Calculated properties

compound & system & functional & remark & result \\
\hline
beta-Ga$_{2}$O$_{3}$ & $\mathrm{Cl_{O}}$–$\mathrm{C_{O}}$ pair, charge -1, on the O site with 4 Ga at 1.87 to 2.07 Å and the O site with 3 Ga at 1.84 to 1.94 Å, atom: Ga with 1 C at 1.95 Å, 4 O at 1.98 to 2.09 Å and 1 Cl at 2.50 Å, 1.9 Å from the defect & HSE06 ΔSCF on r2SCAN geometries & such values missed their lab check, which had only other elements & Ga 2p core-level shift relative to the same site in the perfect crystal -1.07 eV; Ga 2p XPS chemical shift vs. the mean of all gallium sites in the defect-free crystal -1.12 eV \\
amorphous InGaZnO4 of low density (5.24 g/cm³) & Ga atom (neighbours O at 1.83, 1.84 and 1.87 Å; H at 1.65 Å; nearest metal Zn at 3.10 Å; 1.65 Å from the defect) at an O vacancy holding one H (charge +1; as H on metal; the missing O was bonded to 1 Ga and 2 Zn; nearest metals Ga at 1.9 Å, Zn at 2.1 Å, Zn at 2.2 Å, Zn at 3.0 Å and Ga at 3.0 Å) & HSE06 ΔSCF on r2SCAN geometries & not checked against measurements; a learned potential made the glass; includes a lasting rearrangement of the glass; without the cell's charged background, about 0.2 eV higher per unit of positive charge & Ga 2p binding energy relative to the average for gallium in the defect-free film 0.42 eV \\
amorphous In-Ga oxide (In:Ga = 1:1) & Ga atom (neighbours O at 1.85, 1.89, 1.89 and 2.02 Å; H at 1.76 Å; nearest metal In at 2.91 Å; 1.76 Å from the defect) at interstitial H (charge -1; as H on metal; nearest metals Ga at 1.8 Å, In at 2.0 Å, In at 2.7 Å, In at 3.1 Å and In at 3.4 Å) & HSE06 ΔSCF on r2SCAN geometries & not checked against measurements; a learned potential made the glass; usually not the lowest form at this charge; includes a lasting rearrangement of the glass; without the cell's charged background, about 0.2 eV higher per unit of positive charge & Ga 2p binding energy relative to the average for gallium in the defect-free film -0.42 eV \\
GaN & $\mathrm{V_{N}}$–$\mathrm{P_{N}}$ pair, charge +1, atom: Ga with 2 N at 1.95 to 1.96 Å and 1 P at 2.22 Å, 1.7 Å from the defect & r2SCAN ΔSCF & such values missed their lab check, which had only other elements & Ga 2p core-electron binding energy shift (ΔCEBE) relative to the pristine lattice 0.35 eV; initial-state Ga 2p binding-energy shift with respect to the pristine crystal 0.92 eV; ΔE$_{B}$(Ga 2p) due to final-state effects (vs. the pristine host) -0.57 eV \\
In-Ga-Zn oxide (amorphous, 1:4:1 metal atomic ratio) & Ga atom (neighbours O at 1.93, 1.97, 1.98, 2.02 and 2.34 Å; H at 1.62 Å; nearest metal Ga at 2.83 Å; 1.62 Å from the defect) at interstitial H (charge -1; as H on metal; nearest metals Ga at 1.6 Å, Ga at 2.2 Å, Ga at 3.2 Å, Ga at 3.3 Å and In at 3.4 Å) & HSE06 ΔSCF on r2SCAN geometries & not checked against measurements; a learned potential made the glass; usually not the lowest form at this charge; includes a lasting rearrangement of the glass; without the cell's charged background, about 0.2 eV higher per unit of positive charge & Ga 2p binding energy relative to the average for gallium in the defect-free film -0.73 eV \\
In-Ga-Zn oxide (amorphous, 2:1:1 metal atomic ratio) & Ga atom (neighbours O at 1.84, 1.85, 1.86, 2.08 and 2.11 Å; nearest metal Zn at 2.87 Å; 2.54 Å from the defect) at interstitial H (charge +1; as a hydroxyl; nearest metals Zn at 2.5 Å, Ga at 2.5 Å, In at 2.6 Å, Ga at 2.7 Å and In at 2.8 Å) & LAK ΔSCF on r2SCAN geometries & not checked against measurements; a learned potential made the glass; without the cell's charged background, about 0.2 eV higher per unit of positive charge & Ga 2p binding energy relative to the average for gallium in the defect-free film 0.15 eV \\
In-Ga-Zn oxide (amorphous, 1:2:1 metal atomic ratio) & Ga atom (neighbours O at 1.84, 1.84 and 1.86 Å; H at 1.66 Å; nearest metal In at 3.01 Å; 1.66 Å from the defect) at an O vacancy holding one H (charge +1; as H on metal; the missing O was bonded to 1 In, 1 Ga and 1 Zn; nearest metals Ga at 1.8 Å, In at 2.1 Å, Zn at 2.5 Å, Ga at 2.8 Å and Zn at 3.4 Å) & HSE06 ΔSCF on r2SCAN geometries & not checked against measurements; a learned potential made the glass; without the cell's charged background, about 0.2 eV higher per unit of positive charge & Ga 2p binding energy relative to the average for gallium in the defect-free film 0.08 eV \\
amorphous In-Ga oxide (In:Ga = 1:5) & Ga atom (with a share of the trapped electrons; neighbours O at 1.91, 1.92 and 1.96 Å; nearest metal Ga at 2.57 Å; 1.44 Å from the defect) at an O vacancy (charge 0; the missing O was bonded to 3 Ga; nearest metals Ga at 1.4 Å, Ga at 1.5 Å, Ga at 2.3 Å, Ga at 2.7 Å and Ga at 3.4 Å) & HSE06 ΔSCF on r2SCAN geometries & not checked against measurements; a learned potential made the glass; includes a lasting rearrangement of the glass & Ga 2p binding energy relative to the average for gallium in the defect-free film 0.04 eV \\